Computed values

## ordered Sn0.25Ge0.75Se0.25S0.25Te0.5 (space group Pm)
PET-OMat-S (machine-learned potential) results
G_H: 17.32 GPa
Young's modulus (Voigt–Reuss–Hill average): 39.21 GPa
maximum zone-centre phonon frequency ω_max of the modelled cell: 253.1 cm-1
E_mix (ref. SnGe3Se2Te2 and SnGe3S2Te2, both R3m): 1.014 meV atom⁻¹
polycrystalline Poisson's ratio ν (Hill average): 0.132
longitudinal sound velocity v_l (polycrystalline): 2.787 km s⁻¹

## K2H6SnO6 (space group R-3), neutral H vacancy (V_H), 60-atom cell, from the pure elements
WC results
remark: doubtful: it includes the strain energy of another functional's geometry
formation enthalpy: 3.19 eV

## Ca3Pd2Sn3 (space group C2/m), (010) surface, 6.9 Å film
AM05 results
remark: doubtful: it includes the strain energy of another functional's geometry
surface energy σ: 1.17 J/m²

## Sr2LaNbN4 (space group Pmn21), neutral Nb vacancy, 32-atom cell
HSE results
calculated widest gap in the density of states around E_F: 1.126 eV
calculated gap between the highest occupied and lowest unoccupied levels: 1.126 eV
net magnetic moment of the simulation cell (spin only): 5 μB

## Nb2Co2Cu (space group P4/mbm)
GGA-PBEsol results
volume: 13.6 Å3/atom

## Ga4NAs3 (space group Amm2), neutral Ga vacancy (V_Ga) (next to 2 N), 32-atom cell, from the pure elements
MACE-MPA-0 (machine-learned potential) results
formation enthalpy: 1.32 eV

## Ti4CoNi3 (space group Amm2)
GGA-PBEsol results
formation energy from the elements: -0.40 eV per atom

## Mg2GeO4 (space group R-3), neutral Mg vacancy (V_Mg) (site 1 of 2), 42-atom cell, from the pure elements
LDA results
remark: doubtful: it includes the strain energy of another functional's geometry
formation enthalpy: 10.08 eV

## Co4Pd (space group R-3m)
optB88-vdW results
remark: doubtful: it includes the strain energy of another functional's geometry
formation energy from the elements: 0.10 eV per atom

## TaGaOCl4 (space group C2)
TM results
hole effective mass (harmonic mean over directions): 0.797 mₑ

## Y2Pt3PdGa4 (space group C222), Zn-on-Ga substitution (Zn_Ga) (site 2 of 3), 1 in 12
HSE results
energy of substitution: 0.48 eV

## HfZr3N4 (space group C2/m), C substituting for N (next to 1 Hf and 5 Zr), 12.5% C
optB88-vdW results
DOS within ~0.4 eV of E_F: 0.295 states/eV per atom

## ZrNbO4F (space group P2221)
DD-PBE0 results
calculated widest gap in the density of states around E_F: 5.320 eV
calculated gap between the highest occupied and lowest unoccupied levels: 5.320 eV

## (1 0 0) Ta2Rh3 surface (space group Fdd2), 9.4 Å film
HSE results
calculated bandgap energy: 0.00 eV

## In9Sn2Bi (space group P4/mmm), neutral In vacancy (site 4 of 4), 24-atom cell, from the pure elements
GGA-PBEsol results
formation enthalpy: 0.41 eV

## LaIrGe2Si (space group I4mm), neutral Ge-on-Si antisite defect (Ge_Si), 25-atom cell, from the pure elements
r²SCAN+D3(BJ) results
formation enthalpy: 0.14 eV

## (1 0 0) RhPd2Cu5 surface (space group I4/mmm), 9.5 Å film
MS-PBEl results
DOS within ~0.2 eV of E_F: 0.928 states/eV per atom

## CuAu-I-type PtMn, Si-on-Pt substitution (Si_Pt), 1 in 16
HISS results
net magnetic moment of the simulation cell (spin only): 0.000 μB

## Sr2Nb2O7 (space group C2/m)
r²SCAN+D3(BJ) results
formation energy from the elements: -3.13 eV per atom

## Cu6InSi (space group Pmm2), neutral In vacancy, 32-atom cell, from the pure elements
LDA results
remark: doubtful: it includes the strain energy of another functional's geometry
formation enthalpy: 2.37 eV

## La5B2N4O2 (space group P-1), neutral O vacancy (V_O), 26-atom cell, from the pure elements
OFR2 results
remark: doubtful: it includes the strain energy of another functional's geometry
formation enthalpy: 6.35 eV

## (1 1 0) TiCoNiCu surface (space group P4mm), 4.2 Å film
r²SCAN results
remark: doubtful
workfunction: 4.38 eV

## (11-20) ordered Hg0.6Zn0.4Te surface (space group R3m), 6.7 Å film
SevenNet-0+D3(BJ) (machine-learned potential) results
surface energy σ: 0.32 J/m²

## CsTiO6I (space group P312), neutral O vacancy, 27-atom cell, from the pure elements
GGA-PBEsol results
formation enthalpy: 1.35 eV